## anatase TiO2:F (I41/amd) with F_O on 3.12% of O sites, 1.8×10²¹ cm⁻³, periodic array of neutral dopants, at the undoped r2SCAN lattice, no spin-orbit coupling
LAK on r2SCAN geometries results
remark: the same calculation in HSE06 missed its lab check
computed Eg(charged) − Eg(neutral) for the undoped host with as many extra electrons in jellium: 0.086 eV
electron effective mass from the plasma frequency (undoped host in jellium, same n): 1.14 m_0
bare plasma energy of the jellium-doped host at the same electron density: 1.49 eV

## Ge-substituted cubic BN (F-43m) ([Ge] = 2.7×10²¹ cm⁻³, 3.12% of B sites), periodic array of neutral dopants, at the undoped r2SCAN lattice, no spin-orbit coupling
DFT-r2SCAN results
remark: the same calculation in HSE06 missed its lab check
computed Eg(charged) − Eg(neutral) for the undoped host with as many extra electrons in jellium: -0.023 eV
electron effective mass from the plasma frequency (undoped host in jellium, same n): 0.441 m_0
bare plasma energy of the jellium-doped host at the same electron density: 2.88 eV

## Si3Ge (space group P-4m2) in which Ga replaces 0.521% of the Si atoms (1.9×10²⁰ cm⁻³), ordered alloy, periodic array of neutral dopants, site beside 2 Si and 2 Ge, at the undoped r2SCAN lattice, site symmetry mm2, no spin-orbit coupling
DFT-r2SCAN results
remark: the same calculation in HSE06 missed its lab check; another form is close in energy, and other methods may prefer it
computed hole-induced band gap change in the pristine host (jellium model, equal carrier density): 0.004 eV
hole optical effective mass (undoped host, same hole concentration, jellium background): 0.315 m_0
unscreened plasma energy of the undoped host at the same hole concentration with a jellium background: 0.908 eV

## BAs (F-43m) at 6.25% Ge occupancy of the B site (2.3×10²¹ Ge atoms per cm³), periodic array of neutral dopants, at the undoped r2SCAN lattice, no spin-orbit coupling
DFT-r2SCAN results
remark: the same calculation in HSE06 missed its lab check
computed Eg(charged) − Eg(neutral) for the undoped host with as many extra electrons in jellium: -0.019 eV
electron effective mass from the plasma frequency (undoped host in jellium, same n): 0.404 m_0
bare plasma energy of the jellium-doped host at the same electron density: 2.79 eV

## 2H-MoSe2 (P63/mmc) with Zr on 4.17% of the Mo sites (6.7×10²⁰ cm⁻³), bulk layered crystal, periodic array of neutral dopants, at the undoped r2SCAN+rVV10 lattice, no spin-orbit coupling
r2SCAN on r2SCAN+rVV10 geometries results
remark: the same calculation in HSE06 missed its lab check
computed hole-induced band gap change in the pristine host (jellium model, equal carrier density): 0.014 eV

## heavily Re-doped In2O3 (Ia-3) with 3.12% substitution on the In sublattice (9.5×10²⁰ cm⁻³), periodic array of neutral dopants, site beside 6 O, at the undoped r2SCAN lattice, site symmetry -3, no spin-orbit coupling
LAK on r2SCAN geometries results
remark: the same calculation in HSE06 missed its lab check
computed Eg(charged) − Eg(neutral) for the undoped host with as many extra electrons in jellium: -0.006 eV
upward shift of the absorption onset energy (pristine host, same electron density, uniform neutralising background): 1.180 eV
electron effective mass from the plasma frequency (undoped host in jellium, same n): 0.392 m_0
bare plasma energy of the jellium-doped host at the same electron density: 1.83 eV

## heavily doped GaSb (F-43m) with 3.12% substitution of Ga by Sn ([Sn] = 5.5×10²⁰ cm⁻³), periodic array of neutral dopants, at the undoped r2SCAN+rVV10 lattice, no spin-orbit coupling
LAK on r2SCAN geometries results
remark: the same calculation in HSE06 missed its lab check
computed Eg(charged) − Eg(neutral) for the undoped host with as many extra electrons in jellium: -0.005 eV

## 3C-SiC (F-43m) at a substitutional B doping level of 7.6×10²⁰/cm³ (1.56% of Si sites), periodic array of neutral dopants, at the undoped r2SCAN lattice, no spin-orbit coupling
TASK on r2SCAN geometries results
remark: the same calculation in HSE06 missed its lab check
computed hole-induced band gap change in the pristine host (jellium model, equal carrier density): 0.021 eV
hole optical effective mass (undoped host, same hole concentration, jellium background): 0.655 m_0
unscreened plasma energy of the undoped host at the same hole concentration with a jellium background: 1.26 eV

## heavily doped ZnTe (F-43m) with 3.12% substitution of Te by Br ([Br] = 5.6×10²⁰ cm⁻³), periodic array of neutral dopants, at the undoped r2SCAN+rVV10 lattice, no spin-orbit coupling
HSE06 on r2SCAN geometries results
remark: this method missed its lab check
computed Eg(charged) − Eg(neutral) for the undoped host with as many extra electrons in jellium: -0.017 eV

## heavily doped BP (F-43m) with 1.56% substitution of B by Ge ([Ge] = 6.7×10²⁰ cm⁻³), periodic array of neutral dopants, at the undoped r2SCAN lattice, no spin-orbit coupling
HSE06 on r2SCAN geometries results
remark: this method missed its lab check
computed Eg(charged) − Eg(neutral) for the undoped host with as many extra electrons in jellium: -0.021 eV
electron effective mass from the plasma frequency (undoped host in jellium, same n): 0.368 m_0
bare plasma energy of the jellium-doped host at the same electron density: 1.58 eV

## heavily doped GaP (F-43m) with 3.12% substitution of P by S ([S] = 7.7×10²⁰ cm⁻³), periodic array of neutral dopants, at the undoped r2SCAN lattice, no spin-orbit coupling
HSE06 on r2SCAN geometries results
remark: this method missed its lab check
computed Eg(charged) − Eg(neutral) for the undoped host with as many extra electrons in jellium: -0.030 eV

## cubic SrTiO3 (Pm-3m) with Ta at 3.7% of the Ti positions and a dopant density of 6.2 × 10²⁰ /cm³, periodic array of neutral dopants, at the undoped r2SCAN lattice, no spin-orbit coupling
DFT-r2SCAN results
remark: the same calculation in HSE06 missed its lab check; forms that distort the whole host were lower
computed Eg(charged) − Eg(neutral) for the undoped host with as many extra electrons in jellium: 0.052 eV
electron effective mass from the plasma frequency (undoped host in jellium, same n): 0.717 m_0
bare plasma energy of the jellium-doped host at the same electron density: 1.09 eV

## InGaZnO4 (R3m) with [Si_Ga] = 4.9×10²⁰ cm⁻³ (4% of all Ga sites), crystal with Ga and Zn in separate layers, periodic array of neutral dopants, at the undoped r2SCAN lattice, no spin-orbit coupling
TASK on r2SCAN geometries results
remark: the same calculation in HSE06 missed its lab check
computed Eg(charged) − Eg(neutral) for the undoped host with as many extra electrons in jellium: -0.011 eV
upward shift of the absorption onset energy (pristine host, same electron density, uniform neutralising background): 0.714 eV
electron effective mass from the plasma frequency (undoped host in jellium, same n): 0.367 m_0
bare plasma energy of the jellium-doped host at the same electron density: 1.36 eV

## P-substituted 2H-MoSe2 (P63/mmc, 1% of Se replaced, N_P = 3.2×10²⁰ cm⁻³), bulk layered crystal, periodic array of neutral dopants, at the undoped r2SCAN+rVV10 lattice, no spin-orbit coupling
r2SCAN on r2SCAN+rVV10 geometries results
remark: the same calculation in HSE06 missed its lab check
computed hole-induced band gap change in the pristine host (jellium model, equal carrier density): 0.004 eV
hole optical effective mass (undoped host, same hole concentration, jellium background): 0.963 m_0
unscreened plasma energy of the undoped host at the same hole concentration with a jellium background: 0.680 eV

## heavily doped AlAs (F-43m) with 3.12% substitution of As by S ([S] = 6.8×10²⁰ cm⁻³), periodic array of neutral dopants, at the undoped r2SCAN lattice, no spin-orbit coupling
LAK on r2SCAN geometries results
remark: the same calculation in HSE06 missed its lab check
computed Eg(charged) − Eg(neutral) for the undoped host with as many extra electrons in jellium: -0.002 eV
electron effective mass from the plasma frequency (undoped host in jellium, same n): 0.433 m_0
bare plasma energy of the jellium-doped host at the same electron density: 1.48 eV

## heavily doped AlSb (F-43m) with 3.12% substitution of Sb by Te ([Te] = 5.4×10²⁰ cm⁻³), periodic array of neutral dopants, at the undoped r2SCAN+rVV10 lattice, no spin-orbit coupling
LAK on r2SCAN geometries results
remark: the same calculation in HSE06 missed its lab check
computed Eg(charged) − Eg(neutral) for the undoped host with as many extra electrons in jellium: -0.001 eV